DFT results

alpha-GaN, fluorine interstitial defect (F_i), charge 0, spin 1/2, about Cs symmetry, nucleus: Ga with 4 N at 1.95 Å, 1.95 Å from the atom with the most spin, mean of 2 alike / PBEsol on HSE06 geometries (remark: this charge is never the stable one; the isotropic part lacks core polarization) / ⁶⁹Ga isotropic hyperfine coupling: -61.2 MHz / ⁶⁹Ga anisotropic hyperfine parameter b (A∥ = a + 2b): -1.19 MHz
monoclinic Ga2O3, chromium at the gallium position (Cr_Ga), charge 0, spin 3/2, on the Ga site with 6 O at a mean 2.00 Å, about Cs symmetry, nucleus: Ga with 4 O at 1.83 to 1.87 Å, 3.34 Å from the atom with the most spin, mean of 2 alike / HSE06 (remark: the isotropic part lacks core polarization) / ⁶⁹Ga isotropic hyperfine coupling: 7.61 MHz / ⁶⁹Ga anisotropic hyperfine parameter b (A∥ = a + 2b): 0.79 MHz